Calculations on a surface Zn atom (bonded to 3 O, and to F of the adsorbate; 1.7 Å below the adsorbate-free surface's top heavy atom) beside intact adsorbed SiF4 on bare non-crystalline InGaZnO4 (coverage 0.86 per nm²) with r2SCAN on r2SCAN+rVV10 geometries (remark: one small patch, and a learned potential made the glass) yield a net Bader charge of the zinc atom in the ground state of 1.32 e and a Q_Bader of Zn (final state, incl. core-hole charge) of 1.91 e.
Calculations on the (Na_Zn + v_O) complex in wurtzite zinc monoxide (space group P63mc) (charge -1) with DFT (r2SCAN) (remark: the vacancy's electrons may be shared out unevenly) yield an avg. Bader charge (2 Zn sites, 4.1 Å from defect center) of 1.27 e.